Simulation summary

r²SCAN run on Mg at the Σ7 (0001) twist grain boundary in hcp Ru, substituting on the most open Ru site, one solute atom per 1.33 nm² (remark: this method missed its lab check) finished: segregation energy from a substitutional site in bulk Ru (negative if bound) = -0.71 eV